At the r2SCAN meta-GGA level, tetragonal Sr2Ir3CuSb4 (space group P-4m2, #115) shows a 5d-projected electron count per Ir site in the occupied bands of 8.4, a centre of gravity of the occupied Ir 5d states with respect to the Fermi energy of -2.68 eV, a 3d-projected electron count per Cu site in the occupied bands of 9.8, a centre of gravity of the occupied Cu 3d states with respect to the Fermi energy of -3.18 eV, a 5s-projected electron count per Sb site in the occupied bands of 1.6 and a centre of gravity of the occupied Sb 5s states with respect to the Fermi energy of -10.16 eV.

At the r2SCAN meta-GGA level, tetragonal Ti5Mn4Rh (space group P4/mmm, #123) shows a 3d-projected electron count per Ti site in the occupied bands of 2.9, a centre of gravity of the occupied Ti 3d states with respect to the Fermi energy of -1.85 eV, a 3d-projected electron count per Mn site in the occupied bands of 5.9, a centre of gravity of the occupied Mn 3d states with respect to the Fermi energy of -1.69 eV, a 4d-projected electron count per Rh site in the occupied bands of 8.3 and a centre of gravity of the occupied Rh 4d states with respect to the Fermi energy of -3.37 eV.

According to r2SCAN meta-GGA, Y3Zn2Al4 (space group C2/m) has a 4d-projected electron count per Y site in the occupied bands of 2.4, a centre of gravity of the occupied Y 4d states with respect to the Fermi energy of -1.92 eV, a 3d-projected electron count per Zn site in the occupied bands of 9.9, a centre of gravity of the occupied Zn 3d states with respect to the Fermi energy of -7.40 eV, a 3p-projected electron count per Al site in the occupied bands of 2.5 and a centre of gravity of the occupied Al 3p states with respect to the Fermi energy of -2.42 eV.

According to r2SCAN meta-GGA, orthorhombic Ca2Pt2ZnAl (space group Ibam, #72) has a 5d-projected electron count per Pt site in the occupied bands of 9.4, a centre of gravity of the occupied Pt 5d states with respect to the Fermi energy of -3.46 eV, a 3d-projected electron count per Zn site in the occupied bands of 10, a centre of gravity of the occupied Zn 3d states with respect to the Fermi energy of -7.43 eV, a 3p-projected electron count per Al site in the occupied bands of 2.4 and a centre of gravity of the occupied Al 3p states with respect to the Fermi energy of -3.91 eV.

According to r2SCAN meta-GGA, orthorhombic LaIr2Al3 (space group Cmcm, #63) has a 5d-projected electron count per La site in the occupied bands of 2.2, a centre of gravity of the occupied La 5d states with respect to the Fermi energy of -2.32 eV, a 4f-projected electron count per La site in the occupied bands of 0.2, a centre of gravity of the occupied La 4f states with respect to the Fermi energy of -1.73 eV, a 5d-projected electron count per Ir site in the occupied bands of 8.2 and a centre of gravity of the occupied Ir 5d states with respect to the Fermi energy of -3.05 eV.

At the r2SCAN meta-GGA level, tetragonal NbSe4 (space group P4/mcc, #124) shows a 4d-projected electron count per Nb site in the occupied bands of 4.1, a centre of gravity of the occupied Nb 4d states with respect to the Fermi energy of -3.43 eV, a 4p-projected electron count per Se site in the occupied bands of 4.2 and a centre of gravity of the occupied Se 4p states with respect to the Fermi energy of -3.71 eV.

According to r²SCAN+rVV10, monoclinic ZnN4H8Te (space group P2_1, #4) has a 3d-projected electron count per Zn site in the occupied bands of 10, a VBM-referenced center of mass of the occupied Zn 3d partial DOS of -5.92 eV, a 2p-projected electron count per N site in the occupied bands of 3.9, a VBM-referenced center of mass of the occupied N 2p partial DOS of -6.09 eV, a 1s-projected electron count per H site in the occupied bands of 0.5 and a VBM-referenced center of mass of the occupied H 1s partial DOS of -7.42 eV.

According to r2SCAN meta-GGA, monoclinic LaY2Co2 (space group C2/c, #15) has a 3d-projected electron count per Co site in the occupied bands of 7.9 and a centre of gravity of the occupied Co 3d states with respect to the Fermi energy of -1.90 eV.

According to r2SCAN meta-GGA, tetragonal Sc2ZnAl9 (space group P4/mmm, #123) has a 3d-projected electron count per Sc site in the occupied bands of 2.2, a centre of gravity of the occupied Sc 3d states with respect to the Fermi energy of -2.14 eV, a 3d-projected electron count per Zn site in the occupied bands of 9.9, a centre of gravity of the occupied Zn 3d states with respect to the Fermi energy of -7.92 eV, a 3p-projected electron count per Al site in the occupied bands of 2.2 and a centre of gravity of the occupied Al 3p states with respect to the Fermi energy of -3.95 eV.

According to r²SCAN+U, tetragonal Li4NpO5 (space group I4/m, #87) has a 6d-projected electron count per Np site in the occupied bands of 1.8, a VBM-referenced center of mass of the occupied Np 6d partial DOS of -3.39 eV, a 5f-projected electron count per Np site in the occupied bands of 3.6, a VBM-referenced center of mass of the occupied Np 5f partial DOS of -1.26 eV, a 2p-projected electron count per O site in the occupied bands of 4.8 and a VBM-referenced center of mass of the occupied O 2p partial DOS of -2.09 eV.

At the r2SCAN meta-GGA level, rhombohedral In6Ga7 (space group R-3m, #166) shows a 4p-projected electron count per Ga site in the occupied bands of 1.8 and a centre of gravity of the occupied Ga 4p states with respect to the Fermi energy of -4.19 eV.

At the r2SCAN meta-GGA level, hexagonal ZrTaGaC (space group P-6m2, #187) shows a 4d-projected electron count per Zr site in the occupied bands of 2.9, a centre of gravity of the occupied Zr 4d states with respect to the Fermi energy of -2.91 eV, a 5d-projected electron count per Ta site in the occupied bands of 3.8, a centre of gravity of the occupied Ta 5d states with respect to the Fermi energy of -3.40 eV, a 4s-projected electron count per Ga site in the occupied bands of 1.2 and a centre of gravity of the occupied Ga 4s states with respect to the Fermi energy of -6.33 eV.

At the r²SCAN+rVV10 level, orthorhombic CaAg2GeSe4 (space group Pmn2_1, #31) shows a 4d-projected electron count per Ag site in the occupied bands of 9.8, a VBM-referenced center of mass of the occupied Ag 4d partial DOS of -3.20 eV, a 4s-projected electron count per Ge site in the occupied bands of 1.3, a VBM-referenced center of mass of the occupied Ge 4s partial DOS of -9.75 eV, a 4p-projected electron count per Ge site in the occupied bands of 2.2 and a 4p-projected electron count per Se site in the occupied bands of 4.8.

At the r2SCAN meta-GGA level, La2Cu4Ge3Si (space group P-4m2) shows a 4s-projected electron count per Ge site in the occupied bands of 1.4, a centre of gravity of the occupied Ge 4s states with respect to the Fermi energy of -8.68 eV, a 4p-projected electron count per Ge site in the occupied bands of 3.2, a centre of gravity of the occupied Ge 4p states with respect to the Fermi energy of -2.96 eV, a 3p-projected electron count per Si site in the occupied bands of 2.9 and a centre of gravity of the occupied Si 3p states with respect to the Fermi energy of -3.31 eV.

At the r²SCAN+rVV10 level, C26H39Cl2N2O4Sc (space group C2) shows a 2p-projected electron count per C site in the occupied bands of 2.9, a VBM-referenced center of mass of the occupied C 2p partial DOS of -4.77 eV, a 2p-projected electron count per O site in the occupied bands of 4.3, a VBM-referenced center of mass of the occupied O 2p partial DOS of -4.63 eV, a 3p-projected electron count per Cl site in the occupied bands of 5.6 and a VBM-referenced center of mass of the occupied Cl 3p partial DOS of -1.40 eV.

According to r²SCAN+rVV10, orthorhombic Cu2CdGeTe2Se2 (space group Fmm2, #42) has a 3d-projected electron count per Cu site in the occupied bands of 9.8, a centre of gravity of the occupied Cu 3d states with respect to the Fermi energy of -2.33 eV, a 4d-projected electron count per Cd site in the occupied bands of 10, a centre of gravity of the occupied Cd 4d states with respect to the Fermi energy of -9.19 eV, a 4s-projected electron count per Ge site in the occupied bands of 1.4 and a centre of gravity of the occupied Ge 4s states with respect to the Fermi energy of -9.96 eV.